DFT results

r2SCAN on HSE06 geometries run on 4H-SiC (P63mc), Cl on C's site next to Si on C's site, 4H polytype, charge +2, spin 1/2, on the hexagonal site of C and the quasi-cubic site of C, about Cs symmetry, nucleus: Cl with 4 Si at 2.23 to 2.54 Å, part of the defect, 2.54 Å from the atom with the most spin (remark: the isotropic part lacks core polarization; in a test radical the isotropic part was over 25% off the all-electron value) finished: isotropic ³⁵Cl hyperfine coupling a = 64.0 MHz, axial ³⁵Cl hyperfine coupling b (A∥ = a + 2b) = 1.44 MHz